Simulation summary

Calculations on an In atom (bonded to 4 O at 2.03 to 2.20 Å) in In-Ga-Zn oxide (amorphous, 2:1:3 metal atomic ratio) (defect-free, melt-quenched sample 2) with r²SCAN with semicore states (remark: such values missed their lab check, which had only other elements; a learned potential made the glass) yield a QCC C_Q for In-115 of 241 MHz.
Calculations on an In atom (bonded to 6 O; 2.47 Å from the defect) at interstitial H (charge -1; as a hydroxyl; nearest metals In at 2.5 Å, Ga at 2.5 Å, In at 2.6 Å, In at 2.6 Å and In at 2.9 Å) in indium gallium oxide (amorphous, 2 In per 1 Ga) with HSE06 on r²SCAN geometries (remark: such values missed their lab check, which had only other elements; a learned potential made the glass; it may ionize in a larger cell; metals trap two of the electrons, and in HSE06 such forms are almost never as stable as charge +1; includes a lasting rearrangement of the glass) yield a QCC C_Q for In-115 of 256 MHz.
With LAK on r²SCAN geometries, we obtain for an In atom (bonded to 5 O; to 6 O without the defect; 3.67 Å from the defect) at an O vacancy holding two H (charge 0; as two H on metals; the missing O was bonded to 1 In, 1 Ga and 2 Zn; nearest metals Ga at 1.8 Å, Zn at 1.8 Å, Zn at 2.5 Å, In at 2.9 Å and Zn at 3.5 Å) in In-Ga-Zn oxide (amorphous, 1:3:6 metal atomic ratio) (remark: such values missed their lab check, which had only other elements; a learned potential made the glass; includes a lasting rearrangement of the glass) a QCC C_Q for In-115 of 249 MHz.
Calculations on an In atom (bonded to 5 O; 3.71 Å from the defect) at interstitial H (charge +1; as a hydroxyl; nearest metals In at 2.7 Å, In at 2.7 Å, In at 2.8 Å, In at 3.2 Å and Ga at 3.4 Å) in In-Ga-Zn oxide (amorphous, 2:1:1 metal atomic ratio) with HSE06 on r²SCAN geometries (remark: such values missed their lab check, which had only other elements; a learned potential made the glass) yield a QCC C_Q for In-115 of 180 MHz.
Calculations on an In atom (bonded to 5 O; 2.86 Å from the defect) at an O vacancy (charge +2; the missing O was bonded to 4 In; nearest metals In at 2.1 Å, In at 2.2 Å, In at 2.9 Å, In at 3.0 Å and In at 3.9 Å) in amorphous In2O3 with LAK on r²SCAN geometries (remark: such values missed their lab check, which had only other elements; a learned potential made the glass) yield a QCC C_Q for In-115 of 295 MHz.
With r2SCAN, we obtain for an In atom (bonded to 6 O; to 5 O without the defect; 2.69 Å from the defect) at interstitial H (charge +1; as a hydroxyl; nearest metals Zn at 2.4 Å, In at 2.7 Å, Zn at 2.9 Å, Ga at 3.0 Å and Zn at 3.0 Å) in a-InGaZnO<sub>4</sub> obtained at a quenching rate of 3 K ps⁻¹ (remark: such values missed their lab check, which had only other elements; a learned potential made the glass; includes a lasting rearrangement of the glass) a QCC C_Q for In-115 of 200 MHz and an asymmetry parameter η of the electric field gradient tensor of 0.50.
With LAK on r²SCAN geometries, we obtain for an In atom (bonded to 5 O; 3.68 Å from the defect) at interstitial H (charge +1; as a hydroxyl; nearest metals Ga at 2.4 Å, In at 2.6 Å, In at 2.9 Å, In at 2.9 Å and In at 3.1 Å) in amorphous In-Ga-Zn oxide (In:Ga:Zn = 3:2:1) (remark: such values missed their lab check, which had only other elements; a learned potential made the glass; includes a lasting rearrangement of the glass) a QCC C_Q for In-115 of -398 MHz.
Calculations on an In atom (bonded to 5 O at 2.11 to 2.21 Å) (the lower in coupling of 2 such) in In-Ga-Zn oxide (amorphous, 2:3:1 metal atomic ratio) (defect-free, melt-quenched sample 2) with r²SCAN with semicore states (remark: such values missed their lab check, which had only other elements; a learned potential made the glass) yield a QCC C_Q for In-115 of -140 MHz.
Calculations on an In atom (with a share of the trapped electrons; neighbours O at 2.11, 2.12, 2.16, 2.36 and 2.44 Å; nearest metal In at 2.79 Å; 4.25 Å from the defect) at interstitial H (charge -1; as a hydroxyl; nearest metals Zn at 2.4 Å, Zn at 2.5 Å, Zn at 2.6 Å, Zn at 2.6 Å and Zn at 2.7 Å) in indium zinc oxide (amorphous, 1 In per 3 Zn) with r2SCAN (remark: such values missed their lab check, which had only other elements; a learned potential made the glass; it may ionize in a larger cell; metals trap two of the electrons, and in HSE06 such forms are almost never as stable as charge +1) yield a QCC C_Q for In-115 of -147 MHz and an asymmetry parameter η of the electric field gradient tensor of 0.14.
Calculations on an In atom (bonded to 5 O; to 6 O without the defect; 3.10 Å from the defect) at an O vacancy holding two H (charge 0; as two H on metals; the missing O was bonded to 4 In; nearest metals In at 2.1 Å, In at 2.2 Å, In at 2.6 Å, In at 2.6 Å and In at 3.3 Å) in amorphous In-Ga-Zn oxide (In:Ga:Zn = 4:2:3) with HSE06 on r²SCAN geometries (remark: such values missed their lab check, which had only other elements; a learned potential made the glass) yield a QCC C_Q for In-115 of -350 MHz.
Calculations on an In atom (bonded to 5 O; to 6 O without the defect; 2.82 Å from the defect) at interstitial H (charge +1; as a hydroxyl; nearest metals In at 2.6 Å, Zn at 2.6 Å, In at 2.7 Å, In at 2.8 Å and Ga at 3.2 Å) in In-Ga-Zn oxide (amorphous, 4:1:1 metal atomic ratio) with LAK on r²SCAN geometries (remark: such values missed their lab check, which had only other elements; a learned potential made the glass) yield a QCC C_Q for In-115 of 221 MHz.
With r2SCAN, we obtain for an In atom (bonded to 5 O and 1 H; to 6 O without the defect; 1.93 Å from the defect) at an O vacancy holding one H (charge +1; as H on metal; the missing O was bonded to 1 In and 3 Zn; nearest metals Zn at 1.8 Å, In at 2.1 Å, Zn at 2.4 Å, Zn at 2.4 Å and In at 3.6 Å) in amorphous In-Ga-Zn oxide (In:Ga:Zn = 5:1:6) (remark: such values missed their lab check, which had only other elements; a learned potential made the glass) a QCC C_Q for In-115 of 79 MHz and an asymmetry parameter η of the electric field gradient tensor of 0.67.